The Fe_Ga defect (site 8 of 8) in ordered GaAs0.75Sb0.25 [P1] (1 in 16) was studied in r²SCAN50 (remark: doubtful: the cell isn't fully relaxed), where its calculated widest gap near the Fermi level equals 0.959 eV, its calculated gap between filled and empty levels equals 0.000 eV, its net spin moment of the cell equals 3.5 μB and its largest spin moment on one atom equals 3.724 μB. When GaAs0.75Sb0.25 (alloy, F-43m) is measured, the band gap is 1.08 eV (film, 300 K, photoemission).
B substituting for C (6-fold site) in Al8C3N4 [R-3m] (16.7% B) was studied in r²SCAN, where its lattice constant a equals 3.228 Å, its lattice constant c equals 55.43 Å, its mean distance from the doped site to its 6 nearest neighbours equals 2.133 Å and its change in volume per atom equals 1.055 %.
The (101) surface of Zr2Co2Cu [P4/mbm] (12.2 Å film) was studied in GGA-PBEsol, where its surface energy equals 1.98 J/m².
RuFeTe4 [P2/m] was studied in WC, where its calculated gap between filled and empty levels equals 0.035 eV.
A two-dimensional structure of MoNbS3Se [Pm] (1 layer) was studied in HSE06+D3(BJ), where its density of states within about 0.2 eV of the Fermi level equals 0.331 states/eV per atom.
Ta3NbO10 [Pm] was studied in GGA-PBEsol, where its mean electron mass equals 0.72 electron masses.
Ru substituting for Mn in MnGa4 [R-3m] (1 in 6) was studied in HSE, where its density of states within about 0.4 eV of the Fermi level equals 0.223 states/eV per atom, its spin polarisation near the Fermi level equals 6.19 %, its net spin moment of the cell equals 0.407 μB and its largest spin moment on one atom equals 2.776 μB.
A (110) slab of ordered Hf2.5Zr0.5Co2 [P4/mmm] (6.7 Å film) was studied in r²SCAN, where its net moment equals 0.16 μB per atom.
A neutral Ga-on-Ir antisite in BaCaIrGa [R3m] (28-atom cell, from the pure elements) was studied in PET-OMAD-S (machine-learned potential), where its defect formation energy equals 0.20 eV.
Within r²SCAN+SOC, LiSnSr [P-6m2] is found to have a density of states within about 0.4 eV of the Fermi level of 0.259 states/eV per atom.
Within r²SCAN+rVV10, the neutral He_i defect in As2CuMg2O8 [P-1] (26-atom cell, from the pure elements) (remark: doubtful: it includes the strain energy of another functional's geometry) is found to have a defect formation energy of 0.68 eV.
A sheet of Ta2CSb2 [R-3m] (1 layer) was studied in MS-B86bl (remark: doubtful: it includes the strain energy of another functional's geometry), where its energy of formation equals -0.33 eV per atom.
Pt2Rh [I4/mmm] was studied in HSE, where its density of states within about 0.4 eV of the Fermi level equals 1.174 states/eV per atom.
The (100) surface of Ruddlesden-Popper Ba2ZrO4 [I4/mmm] (4.2 Å film) was studied in WC (remark: doubtful), where its calculated band gap equals 3.87 eV.
Mg3AgCu2 [P4/mmm] was studied in rev-vdW-DF2 (remark: doubtful: it includes the strain energy of another functional's geometry), where its energy of formation equals -0.15 eV per atom.
A (101) slab of La4O2Sn3Sr2 [I4/mmm] (9.7 Å film) was studied in r²SCAN, where its electron affinity equals 2.36 eV.
MgO4SnZn [Imma] was studied in TPSS (remark: doubtful: it includes the strain energy of another functional's geometry), where its energy of formation equals -1.98 eV per atom.
AgInSrZn2 [Imm2] was studied in BEEF-vdW (remark: doubtful: it includes the strain energy of another functional's geometry), where its energy of formation equals -0.22 eV per atom.
Within HSE, Cd3STe2 [Imm2] is found to have a calculated widest gap near the Fermi level of 1.365 eV and a calculated gap between filled and empty levels of 1.365 eV.
Within r²SCAN0, FeSeTe [P2/m] is found to have a calculated widest gap near the Fermi level of 1.057 eV and a calculated gap between filled and empty levels of 1.057 eV.
Within GGA-PBEsol, GaPd2SbTi2 [I-42d] (remark: doubtful) is found to have a mean electron mass of 0.95 electron masses.
Within optB88-vdW, the (11-20) surface of CaLaRh4In2 [P-6m2] (4.5 Å film) is found to have a work function of 3.63 eV.
The (010) surface of In4GaP4Sb [Imm2] (8.4 Å film) was studied in DFT-LDA, where its ionization potential equals 4.79 eV.
Within GGA-PBEsol, a neutral La vacancy in SrLa2P2N6 [P-1] (33-atom cell, from the pure elements) is found to have a defect formation energy of 6.74 eV.